Calculated properties

Compound & Theory & Remark & S–V pair migration energy (Ir sites) [eV] \\
\hline
diffusion of sulfur in bulk iridium & RPBE & the same calculation in r2SCAN missed its lab check & 1.83 \\